Calculated properties

At the r2SCAN+rVV10 level, NH3 adsorbed on a full inhibitor layer of butanethiol (bound by BuSH → C4H9S* + ½ H2; 6.1 per nm²) on bare W(110) (1.48 nm² cell) (remark: includes a rearrangement of the surface) shows a shortest distance from the molecule's N to the surface's W of 2.22 Å, a shortest distance from the molecule's H to the surface's S of 2.33 Å and a net Bader charge of the adsorbed molecule of 0.04 e.